DFT results

harmonic transition-state theory on optB88-vdW//rev-vdW-DF2 run on CH₃OH* dissociation to CH₂OH* + H* on CO/Ru(101̄5) with 8.9 CO species/nm², simulation cell of 1.35 nm² in the surface plane (remark: the same calculation in rev-vdW-DF2 missed its lab check on clean surfaces' barriers; the barrier may be too high, as the path starts above the reactants' lowest state; the layer rearranges into a higher form than its reference, and a lower one may exist; the search may have missed a lower arrangement of the layer) finished: log10 of the forward rate constant in s⁻¹ (200 °C) = 4.5, log10 of the forward rate constant in s⁻¹ (300 °C) = 5.9, log10 of the forward rate constant in s⁻¹ (400 °C) = 7.0, log10 of the backward rate constant in s⁻¹ (300 °C, per site at unit coverages) = 8.7
harmonic transition-state theory on RPBE//rev-vdW-DF2 run on loss of one H atom from adsorbed Ir(CH₂CHCH₂)₃ to the Ir(111) surface, leaving Ir(CH₂CHCH₂)₂(CH₂CCH₂)* and H*, at an oxygen precoverage of 7.4 atoms per nm², simulation cell of 1.61 nm² in the surface plane (remark: the barrier may be far too high, as the path may not begin at the reactant's lowest pose; may be too fast, as any rise to the separated fragments isn't counted; the reactant is unbound in this method, so this means little) finished: log10 of the forward rate constant in s⁻¹ (200 °C) = 4.4, log10 of the forward rate constant in s⁻¹ (300 °C) = 6.0, log10 of the forward rate constant in s⁻¹ (400 °C) = 7.1
harmonic transition-state theory on r²SCAN+rVV10//rev-vdW-DF2 run on splitting of CH₃* into CH₂* and H* on the (211) face of rhodium already carrying 7.5 CH₃ per square nanometer, simulation cell of 1.07 nm² in the surface plane (remark: the same calculation in rev-vdW-DF2 missed its lab check on clean surfaces' barriers; the layer rearranges into a higher form than its reference, and a lower one may exist; the slab's lower magnetic state isn't used) finished: log10 of the forward rate constant in s⁻¹ (200 °C) = 11.6, log10 of the forward rate constant in s⁻¹ (300 °C) = 11.9, log10 of the forward rate constant in s⁻¹ (400 °C) = 12.1